1. ZrCoIrZn (F-43m): r2SCAN mean spins by Hirshfeld partitioning (Co) 1.28 μB
2. CrNi6Zn (P4/mmm): r2SCAN mean spins by Hirshfeld partitioning (Cr) 2.35 μB
3. Er2FeSi2 (C2/m): r2SCAN mean spins by Hirshfeld partitioning (Fe) 2.23 μB
4. CrRu6Ga5 (Immm): r2SCAN mean spins by Hirshfeld partitioning (Cr) 2.51 μB
5. Ta4W3Fe (Pmmm): r2SCAN mean spins by Hirshfeld partitioning (Fe) 1.48 μB
6. Ti3VGa2 (Cmmm): r2SCAN mean spins by Hirshfeld partitioning (V) 1.58 μB
7. Sc4CoCu2Zn (R-3m): r2SCAN mean spins by Hirshfeld partitioning (Co) 1.22 μB
8. TiCoCu (Cmcm): r2SCAN mean spins by Hirshfeld partitioning (Co) 0.96 μB
9. Ta2Nb5Fe (Pbam): r2SCAN mean spins by Hirshfeld partitioning (Fe) 1.87 μB
10. SrY12Co6 (Im-3): r2SCAN mean spins by Hirshfeld partitioning (Co) 0.79 μB
11. V2CSe2 (R-3m): r2SCAN (remark: The state that began with all its spins parallel has lost its moments, and lies 0.8 meV per spin above this order in r2SCAN+rVV10, which is far less than parallel spins do in the model. So its spins don't follow the model, and none of these values can be relied on) mean spins by Hirshfeld partitioning (V) 0.25 μB
12. ScZrFeCu (F-43m): r2SCAN mean spins by Hirshfeld partitioning (Fe) 1.61 μB
13. Hf3Fe2In (P4/mmm): r2SCAN mean spins by Hirshfeld partitioning (Fe) 1.51 μB
14. Ta2MoFe (P4/mmm): r2SCAN (remark: With all its spins parallel, the crystal lies 7.2 meV per spin above this order in r2SCAN, which is far less than in the model. So its spins don't follow the model, and none of these values can be relied on) mean spins by Hirshfeld partitioning (Fe) 1.41 μB
15. HfZrFeRu (F-43m): r2SCAN mean spins by Hirshfeld partitioning (Fe) 1.22 μB
16. Sc2FeSi2 (Immm): r2SCAN mean spins by Hirshfeld partitioning (Fe) 1.86 μB
17. YMo2Fe2 (I4/mmm): r2SCAN (remark: The state that began with all its spins parallel has lost its moments, and lies 16 meV per spin above this order in r2SCAN, which is far less than parallel spins do in the model. So its spins don't follow the model, and none of these values can be relied on) mean spins by Hirshfeld partitioning (Fe) 1.20 μB
18. Ti2FePt (P4/mmm): r2SCAN (remark: With all its spins parallel, the crystal lies 6.3 meV per spin above this order in r2SCAN, which is far less than in the model. So its spins don't follow the model, and none of these values can be relied on) mean spins by Hirshfeld partitioning (Fe) 1.85 μB
19. Zr6FeZn2 (P-62m): r2SCAN mean spins by Hirshfeld partitioning (Fe) 1.17 μB
20. VCoIr2 (P4/mmm): r2SCAN mean spins by Hirshfeld partitioning (Co) 1.36 μB
21. HfZrFe2 (Fm-3m): r2SCAN mean spins by Hirshfeld partitioning (Fe) 1.18 μB
22. Nb3Fe (Pm-3n): r2SCAN mean spins by Hirshfeld partitioning (Fe) 2.40 μB
23. Ti2MnGa2 (P4/mbm): r2SCAN mean spins by Hirshfeld partitioning (Mn) 3.41 μB
24. VMoCoPt (Pmmm): r2SCAN mean spins by Hirshfeld partitioning (Co) 1.24 μB
25. Ti3Nb2Co2 (C2/m): r2SCAN mean spins by Hirshfeld partitioning (Co) 0.50 μB
26. Sc3FeAl3Si2 (P-62m): r2SCAN mean spins by Hirshfeld partitioning (Fe) 1.63 μB
27. Ba2CoZn4 (I4/mmm): r2SCAN mean spins by Hirshfeld partitioning (Co) 1.12 μB
28. Sc4CoPt2 (R-3m): r2SCAN mean spins by Hirshfeld partitioning (Co) 1.23 μB
29. La12Co6Te (Im-3): r2SCAN mean spins by Hirshfeld partitioning (Co) 0.77 μB
30. Sc6FeGe2 (P-62m): r2SCAN mean spins by Hirshfeld partitioning (Fe) 2.24 μB
31. Mo5CrGa2 (P-4m2): r2SCAN mean spins by Hirshfeld partitioning (Cr) 1.64 μB
32. Sc3FeGa3Sn2 (P-62m): r2SCAN (remark: The state that began with all its spins parallel has lost its moments, and lies 38 meV per spin above this order in r2SCAN, which is far less than parallel spins do in the model. So its spins don't follow the model, and none of these values can be relied on) mean spins by Hirshfeld partitioning (Fe) 1.41 μB